DFT results

Crystal	Symmetry	Method	Average distance between Ga and its 9 nearest neighbours [Å]
Sr2Mg2GaSn	Pmc21	DFT (r2SCAN)	3.196